DFT-PBEsol gives rhombohedral AgCuF6 (space group R-3, #148) ((11-20) in-plane biaxial strain of +2.4%, no out-of-plane cell relaxation) a net magnetic moment μ of 0.00 μ_B/atom.